crystal	space group	case	method	remark	result
isolated Ru adatom at the A-type step (square microfacet) of Ru(0001), with every third edge site occupied by Al	-	-	transition-state theory on r2SCAN+rVV10 with PBEsol's prefactor	this method missed its lab check on barriers; the slab's magnetism may be an artefact; the added element's arrangement is assumed	per-path rate constant for adatom hopping on the terrace at 25 °C 1900 s⁻¹; per-path rate constant for adatom hopping on the terrace at 100 °C 140000 s⁻¹; per-path rate constant for adatom hopping on the terrace at 250 °C 1.8e+07 s⁻¹; per-path rate constant for adatom hopping on the terrace at 400 °C 2.7e+08 s⁻¹
dried amorphous SiO2, with strained, exposed Si and 1.4 free OH per nm²	-	C atom (bonded to 3 H and C; 2.8 Å above the adsorbate-free surface's top heavy atom) of intact adsorbed SiMe3(NEt2), coverage 0.69 per nm²	r2SCAN ΔSCF on r2SCAN+rVV10 geometries	its lab check passed, but had no case like this; one small patch, and a learned potential made the glass; the surface is metastable, as it has a lower form	C 1s XPS peak position on a binding-energy scale zeroed at the adsorbate-free surface's vacuum level and calibrated with one measured line 291.42 eV
ZrSiO4	I41/amd	Nb on Si's site, with the pure elements as reservoirs	r2SCAN with HSE06 band edges	not converged with the cell's size; not checked against measurements	formation energy (EF = Eg/2) 2.00 eV; stable charge state q at midgap EF 1 e
polar orthorhombic (Pca21) ZrO2 with Si on 6.25% of the cation sites, with the dopants filling adjacent cation planes in turn, normal to the polar phase's c axis	-	stress-free, Zr30Si2O64 cell	DFT (PBEsol)	not checked against measurements	cell parameter a 5.285 Å; unit-cell parameter b 5.029 Å; unit-cell parameter c 5.052 Å
amorphous phase of InGaZnO₄ (3 K/ps quench)	-	Ga atom (bonded to 5 O; 3.67 Å from the defect) at an O vacancy holding one H (charge +1; as H on metal; the missing O was bonded to 2 Ga and 2 Zn; nearest metals Zn at 1.6 Å, Zn at 2.2 Å, Ga at 2.3 Å, Ga at 2.6 Å and Ga at 3.5 Å)	HSE06 on r2SCAN geometries	such values missed their lab check; a learned potential made the glass	⁷¹Ga quadrupolar coupling constant C_Q 19.6 MHz
interstitial Mg atom in low-density a-SiO₂	-	q = +1, midgap Fermi level, mean over the most stable site in each supercell	PBEsol on r2SCAN geometries	not checked against measurements; the glass is a bond-switching model	insertion energy relative to bulk Mg 0.90 eV; insertion energy relative to an isolated Mg atom -0.82 eV
NiCp2 adsorbed on bare Rh(111)	-	non-dissociative adsorption, θ = 1.01 nm⁻²	rev-vdW-DF2	the same calculation in r2SCAN+rVV10 missed its lab check; partly dissociated, with a bond stretched by over 18%; the clean slab may have lower forms	energy of adsorption, negative when adsorption is favorable -3.56 eV
wurtzite AlN with Mg on 12.5% of the cation sites and Hf on 12.5% of the cation sites, with the dopants filling whole columns along c	-	stress-free, Al36Mg6Hf6N48 cell, single domain	HSE06 hybrid DFT	the same calculation in r2SCAN+rVV10 missed its lab check	piezoelectric modulus d33 10.6 pm/V; piezoelectric modulus d31 -4.0 pm/V; piezoelectric modulus d15 -2.5 pm/V; film piezoelectric modulus d33,f under substrate clamping, along c 7.23 pm/V